Computed values

[PET-OMat-S (machine-learned potential)] cubic CsSrH₃ [#221], +2% uniaxial strain along [001]: energy relative to the unstrained cell = 1.166 meV/atom, uniaxial stress, positive in tension = 0.773 GPa
[PBEsol+D3(BJ)] rhombohedral Na₅InF₈ [#166], started as C2/m: formation energy = -2.77 eV/atom
[PET-OMAD-S (machine-learned potential)] Ag3AsS4 [I-42m]: lowest optical phonon at the zone centre (negative if imaginary) = 23.39 cm⁻¹
[HSE06+D3] rhombohedral TiPt₂S₆ [#148], at 6 GPa: volume = 17.0 Å³/atom